When holes in CaCuAsO4 (space group Imma) is calculated with HSE06+SOC, the Seebeck coefficient at 300 K (doping 1e+18 per cm³) is 567 μV/K, the Seebeck coefficient at 300 K (doping 1e+19 per cm³) is 370 μV/K, the Seebeck coefficient at 300 K (doping 1e+20 per cm³) is 182 μV/K and the Seebeck coefficient at 300 K (doping 1e+21 per cm³) is 67 μV/K.